Computed values

Calculations on Fm-3m BaF2(111) on Pnma YCuS2(100) with r2SCAN+rVV10 yield an ideal work of separation of 0.960 J/m^2, a d_min (film–substrate) of 2.16 angstrom and an interface dipole of -1.58 eV. With r2SCAN+rVV10 with HSE06 band edges, we obtain for the C2/m Y2Si2O7(110)/Fd-3m Ge(111) heterointerface a ΔEv (Y2Si2O7 relative to Ge) of -3.98 eV and a ΔEc (Y2Si2O7 relative to Ge) of 1.96 eV. Calculations on LuGa3 (space group Pm-3m) with r²SCAN yield an exothermicity of the reaction with Mg(s) of 0.24 eV per Mg atom and a first-step mass gain due to Mg uptake of 6.3 %. Calculations on a C2/c BiO2(100)/P-31m BaSb2O6(10-12) junction with r2SCAN+rVV10 yield an ideal work of separation of 1.04 J/m^2, a d_min (film–substrate) of 2.05 angstrom and an interface dipole of -1.78 eV. Calculations on a Fm-3m TiN(100)/Fm-3m Rb2O(100) junction with r2SCAN+rVV10 (remark: this method failed a lab check: work of separation) yield an ideal work of separation of 0.312 J/m^2. Calculations on a Pnnm NiSb2(010)/Fm-3m K2Te(111) junction, coincidence cell 2 with r2SCAN+rVV10 yield a d_min (film–substrate) of 3.20 angstrom and an interface dipole of 2.39 eV. Calculations on the CuBiP2Se6 bilayer (space group No. 148) with r2SCAN+rVV10 yield an out-of-plane interlayer stiffness of 44.4 GPa/nm, a shear stiffness of 14.2 GPa/nm and an interlayer gap d_gap (nucleus to nucleus) of 3.21 angstrom. With r2SCAN+rVV10, we obtain for Al(111) on YAlO3(001) (orthorhombic perovskite structure) (remark: this method failed a lab check: a work of adhesion's change between two substrates) an ideal work of separation of 1.29 J/m^2, a work of adhesion (limited to the metal's work of cohesion) of 1.29 J/m^2 and a wetting angle of 75.3 deg. With a dielectric-dependent hybrid with spin–orbit coupling, we obtain for PbTiO3/NaSbO3 on CaTiO3(001) a ΔEv (PbTiO3 relative to NaSbO3) of 2.42 eV, a calculated band gap Eg of PbTiO3 of 2.16 eV and a calculated band gap Eg of NaSbO3 of 3.93 eV. Calculations on the interface between Ni(001) and quartz-type SiO2(0001) with r2SCAN+rVV10 (remark: this method failed a lab check: a work of adhesion's change between two substrates) yield an ideal work of separation of 0.350 J/m^2, a work of adhesion (limited to the metal's work of cohesion) of 0.348 J/m^2 and a wetting angle of 152 deg. As measured, Ni on SiO2 has a work of adhesion of 1.02 J/m² (liquid metal, sessile drop). Calculations on Fm-3m KH(100) on I4mm Pb2ZrTiO6(110) [perovskite (100)] with r2SCAN+rVV10 yield an ideal work of separation of 1.68 J/m^2, a d_min (film–substrate) of 1.96 angstrom and an interface dipole of -1.34 eV. Calculations on half-Heusler TiFeSb with r²SCAN yield a bulk modulus of 102 GPa.